Calculated properties

r²SCAN gives an O atom (bonded to 3 Ga; 2.88 Å from the defect) at an O vacancy holding one H (charge +1; as H on metal; the missing O was bonded to 3 Ga; nearest metals Ga at 1.6 Å, Ga at 2.8 Å, Ga at 2.9 Å, In at 3.1 Å and Ga at 3.5 Å) in amorphous In-Ga oxide (In:Ga = 1:2) (remark: such values missed their lab check; a learned potential made the glass) a ¹⁷O quadrupolar coupling constant C_Q of 5.20 MHz and an EFG tensor asymmetry of 0.75.
LAK on r2SCAN geometries predicts that an O atom (bonded to 3 In and 1 Zn; 3.19 Å from the defect) at an O vacancy with one H 3.1 Å away (charge -1; as H on metal; the missing O was bonded to 1 Ga and 2 Zn; the metals nearest to the vacant site are Zn at 1.6 Å, Ga at 1.6 Å, Zn at 2.2 Å, Zn at 2.6 Å and In at 3.3 Å) in a-In–Ga–Zn–O with cation ratio In:Ga:Zn = 2:1:1 (remark: such values missed their lab check; a learned potential made the glass; the structure isn't a minimum in HSE06; it may ionize in a larger cell; metals trap two of the electrons, and in HSE06 such forms are almost never as stable as charge +1) has a ¹⁷O quadrupolar coupling constant C_Q of 4.43 MHz.